crystal & case & method & remark & total energy minus the energies of bulk rutile (P42/mnm) and isolated O$_{2}$ at 0 K [meV per cation] & ΔE$_{bulk}$ of the parent crystal vs. rutile (P42/mnm) [meV per cation] \\
\hline
freestanding (100)-oriented brookite (Pbca) TiO$_{2}$ film 6 cation layers thick & top and bottom surfaces each with 1 additional O bonded as peroxide per 28 Å² in-plane cell, indices in the 9.2 × 5.4 × 5.1 Å basis & LDA on r²SCAN+rVV10 geometries & not checked against measurements; these methods wrongly put other TiO2 phases below rutile & 316.6 & -31.7 \\